Simulation summary

DFT-LDA predicts that Ge3SSe2 (space group Immm) has a ΔEf of -0.25 eV per atom.
DFT (PBEsol) gives Zr3Si3N8 (space group R-3m) (remark: doubtful: it includes the strain energy of another functional's geometry) a ΔEf of -1.08 eV per atom.